{"formula": "Rh2MnGa", "sg": "Fm-3m", "case": "(111) surface, ending in Rh over Ga and, on the other side, ending in Mn over Rh", "xc": "r²SCAN", "surface energy averaged over both terminations [J/m²]": 2.24, "average of the principal surface stresses (mean of both faces, tension positive) [N/m]": 2.5}
{"formula": "(101) Nb₇BaO₉ surface", "sg": "No. 123", "case": "Nb₂O₂-terminated, with NbO beneath and, on the other side, terminated by 2 O, with Nb₂O₂ beneath", "xc": "r²SCAN", "surface energy averaged over both terminations [J/m²]": 1.86, "average of the principal surface stresses (mean of both faces, tension positive) [N/m]": 1.2}
{"formula": "(001) SnNi₄La₂Sb₃ surface", "sg": "No. 115", "case": "La-terminated, with Sb beneath and, on the other side, Ni-terminated, with SnSb beneath", "xc": "r²SCAN", "surface energy averaged over both terminations [J/m²]": 1.18, "average of the principal surface stresses (mean of both faces, tension positive) [N/m]": -0.2}
{"formula": "(10-14) PdMgO₃ surface", "sg": "No. 161", "case": "terminated by a half-occupied layer of O, with O and Mg beneath and, on the other side, terminated by a half-occupied layer of O, with O and Pd beneath", "xc": "r²SCAN", "surface energy averaged over both terminations [J/m²]": 1.93, "average of the principal surface stresses (mean of both faces, tension positive) [N/m]": 0.9}
{"formula": "Sc3Ni2RhSn3", "sg": "P-62m", "case": "(11-21) surface, ending in Rh over Sn and, on the other side, ending in 2 Ni over 2 Sc", "xc": "r²SCAN", "surface energy averaged over both terminations [J/m²]": 1.27, "average of the principal surface stresses (mean of both faces, tension positive) [N/m]": 1.2}
{"formula": "(110) Zn₃Ti₃N surface", "sg": "No. 227", "case": "Ti₂Zn₃N-terminated, with Zn beneath and, on the other side, Zn-terminated, with 2 Ti beneath", "xc": "r²SCAN", "surface energy averaged over both terminations [J/m²]": 2.04, "average of the principal surface stresses (mean of both faces, tension positive) [N/m]": 1.5}
{"formula": "(10-10) In₃Ni₂ surface", "sg": "No. 164", "case": "In-terminated, with NiIn beneath and, on the other side, NiIn-terminated, with NiIn beneath", "xc": "r²SCAN", "surface energy averaged over both terminations [J/m²]": 1.20, "average of the principal surface stresses (mean of both faces, tension positive) [N/m]": 1.5}
{"formula": "(101) SnInCuSe₄ surface", "sg": "No. 82", "case": "terminated by a half-occupied layer of Se, with Cu beneath and, on the other side, terminated by a half-occupied layer of Se, with Se and In beneath", "xc": "r2SCAN+rVV10", "surface energy averaged over both terminations [J/m²]": 0.65, "average of the principal surface stresses (mean of both faces, tension positive) [N/m]": 0.3}
{"formula": "(001) TiY₄O₄Se₄ surface", "sg": "No. 12", "case": "Se-terminated, with Ti beneath and, on the other side, O-terminated, with 2 Y beneath", "xc": "r²SCAN", "surface energy averaged over both terminations [J/m²]": 0.65, "height of occupied surface states above the valence-band maximum (VBM) [eV]": 0.24, "average of the principal surface stresses (mean of both faces, tension positive) [N/m]": 0.7}
{"formula": "(100) Pd₄NiSc₅ surface", "sg": "No. 123", "case": "NiPd₄-terminated, with 5 Sc beneath and, on the other side, terminated by 5 Sc, with NiPd₄ beneath", "xc": "r²SCAN", "surface energy averaged over both terminations [J/m²]": 1.75, "average of the principal surface stresses (mean of both faces, tension positive) [N/m]": 1.1}
{"formula": "(101) Si₂BP surface", "sg": "No. 122", "case": "Si-terminated, with P beneath and, on the other side, P-terminated, with Si beneath", "xc": "r²SCAN", "surface energy averaged over both terminations [J/m²]": 1.78, "average of the principal surface stresses (mean of both faces, tension positive) [N/m]": 2.7}
{"formula": "(110) NiHoB₄ surface", "sg": "No. 139", "case": "B-terminated, with Ho beneath and, on the other side, B-terminated, with Ni beneath", "xc": "r²SCAN", "surface energy averaged over both terminations [J/m²]": 2.58, "average of the principal surface stresses (mean of both faces, tension positive) [N/m]": 1.7}
{"formula": "(001) Ga₄RhNi₃Y₂ surface", "sg": "No. 115", "case": "Y-terminated, with Ni beneath and, on the other side, Ga-terminated, with NiRh beneath", "xc": "r²SCAN", "surface energy averaged over both terminations [J/m²]": 1.66, "average of the principal surface stresses (mean of both faces, tension positive) [N/m]": 1.6}
{"formula": "(01-12) skutterudite Rh₂Ge₃Se₃ surface", "case": "terminated by 2 Ge, with 2 Se beneath and, on the other side, Se-terminated, with Ge beneath", "xc": "r²SCAN", "surface energy averaged over both terminations [J/m²]": 1.11, "average of the principal surface stresses (mean of both faces, tension positive) [N/m]": -0.1}
{"formula": "V12CrSi3", "sg": "Pmmm", "case": "(001) surface, ending in V over V2Si and, on the other side, ending in V2Si over V and V2Si", "xc": "r²SCAN", "surface energy averaged over both terminations [J/m²]": 2.59, "average of the principal surface stresses (mean of both faces, tension positive) [N/m]": 1.6}
{"formula": "(10-11) Zr₆CO surface", "sg": "No. 155", "case": "Zr-terminated, with C, Zr, Zr and Zr beneath and, on the other side, Zr-terminated, with O beneath", "xc": "r²SCAN", "surface energy averaged over both terminations [J/m²]": 1.95, "average of the principal surface stresses (mean of both faces, tension positive) [N/m]": 1.8}
{"formula": "(10-11) Zr₅CN₄ surface", "sg": "No. 166", "case": "N-terminated, with Zr and N beneath and, on the other side, Zr-terminated, with N, C, Zr and Zr beneath", "xc": "r²SCAN", "surface energy averaged over both terminations [J/m²]": 2.54, "average of the principal surface stresses (mean of both faces, tension positive) [N/m]": 0.4}
{"formula": "(100) GaPdSc surface", "sg": "No. 62", "case": "terminated by a half-occupied layer of Sc, with Sc beneath and, on the other side, terminated by a half-occupied layer of Sc, with Ga beneath", "xc": "r²SCAN", "surface energy averaged over both terminations [J/m²]": 1.48, "average of the principal surface stresses (mean of both faces, tension positive) [N/m]": 0.8}
{"formula": "(11-20) In₃Pt₂PdSc₃ surface", "sg": "No. 189", "case": "Sc-terminated, with PdPt₂ beneath and, on the other side, terminated by 2 Sc, with In beneath", "xc": "r²SCAN", "surface energy averaged over both terminations [J/m²]": 1.49, "average of the principal surface stresses (mean of both faces, tension positive) [N/m]": -0.1}
{"formula": "(001) Mo₄SrBa₃O₁₆ surface", "sg": "No. 1", "case": "Ba-terminated, with O and O beneath and, on the other side, Ba-terminated, with O beneath", "xc": "r²SCAN", "surface energy averaged over both terminations [J/m²]": 0.54, "average of the principal surface stresses (mean of both faces, tension positive) [N/m]": 0.1}
{"formula": "Zr3TiO8", "sg": "I-42m", "case": "(112) surface, ending in 2 O over O and, on the other side, ending in O over O and 2 O", "xc": "r²SCAN", "surface energy averaged over both terminations [J/m²]": 1.27, "average of the principal surface stresses (mean of both faces, tension positive) [N/m]": 4.3}
{"formula": "Sr3Ta4O12", "sg": "Im-3", "case": "(110) surface, ending in 3 O (out of 4 O) over Sr2Ta2O2 and, on the other side, ending in O (out of 4 O) over SrTa2O2, 4 O and Sr2Ta2O2", "xc": "r²SCAN", "surface energy averaged over both terminations [J/m²]": 1.59, "average of the principal surface stresses (mean of both faces, tension positive) [N/m]": 0.2}
{"formula": "(10-11) Al₃RuSc₂ surface", "sg": "No. 194", "case": "Sc-terminated, with 2 Al beneath and, on the other side, Sc-terminated, with Al beneath", "xc": "r²SCAN", "surface energy averaged over both terminations [J/m²]": 1.85, "average of the principal surface stresses (mean of both faces, tension positive) [N/m]": 1.3}
{"formula": "(001) HfMnZnS₄ surface", "sg": "No. 74", "case": "Hf₂S₄-terminated, with Zn beneath and, on the other side, Zn-terminated, with 2 S beneath", "xc": "r²SCAN", "surface energy averaged over both terminations [J/m²]": 0.61, "average of the principal surface stresses (mean of both faces, tension positive) [N/m]": 0.8}
{"formula": "(001) FeBiLaCaO₆ surface", "sg": "No. 7", "case": "terminated by a half-occupied layer of O, with O beneath and, on the other side, terminated by a half-occupied layer of O, with BiFe beneath", "xc": "r²SCAN", "surface energy averaged over both terminations [J/m²]": 0.96, "average of the principal surface stresses (mean of both faces, tension positive) [N/m]": 2.0}
{"formula": "SnW3(PO4)6", "sg": "P1", "case": "(1-11) surface, ending in O over O and O and, on the other side, ending in 2 O over O", "xc": "r2SCAN+U", "surface energy averaged over both terminations [J/m²]": 0.96, "energy separation of unfilled surface states below the conduction-band bottom [eV]": 0.29, "average of the principal surface stresses (mean of both faces, tension positive) [N/m]": 1.6}
{"formula": "(001) TiFeO₃ surface", "sg": "No. 1", "case": "Fe-terminated, with 3 O beneath", "xc": "r2SCAN+U", "surface energy averaged over both terminations [J/m²]": 0.75, "average of the principal surface stresses (mean of both faces, tension positive) [N/m]": -2.0}
{"formula": "(100) Ta₂Si surface", "sg": "No. 140", "case": "Si-terminated, with Ta beneath and, on the other side, Ta-terminated, with Ta beneath", "xc": "r²SCAN", "surface energy averaged over both terminations [J/m²]": 3.15, "average of the principal surface stresses (mean of both faces, tension positive) [N/m]": 3.0}
{"formula": "(001) Al₂Eu₃P₄ surface", "sg": "No. 15", "case": "Al-terminated, with P beneath and, on the other side, Eu-terminated, with Al beneath", "xc": "r²SCAN", "surface energy averaged over both terminations [J/m²]": 0.78, "average of the principal surface stresses (mean of both faces, tension positive) [N/m]": 0.6}
{"formula": "(010) V₄GaCu₃O₁₄ surface", "sg": "No. 1", "case": "O-terminated, with VO (out of V₂O), O, O, Ga and O beneath and, on the other side, O-terminated, with O, V (out of V₂O), O, O, Cu and O beneath", "xc": "r2SCAN+U", "surface energy averaged over both terminations [J/m²]": 0.70, "average of the principal surface stresses (mean of both faces, tension positive) [N/m]": 0.4}
{"formula": "ScHf3N4", "sg": "Pm-3m", "case": "(210) surface, ending in Hf2N2 over ScHfN2 and, on the other side, ending in ScHfN2 over Hf2N2", "xc": "r²SCAN", "surface energy averaged over both terminations [J/m²]": 2.39, "average of the principal surface stresses (mean of both faces, tension positive) [N/m]": 2.1}
{"formula": "(0001) hexagonal Sb₂Te surface", "case": "Sb-terminated, with Sb and Sb beneath and, on the other side, Te-terminated, with Sb beneath", "xc": "r2SCAN+rVV10", "surface energy averaged over both terminations [J/m²]": 0.21, "average of the principal surface stresses (mean of both faces, tension positive) [N/m]": 0.7}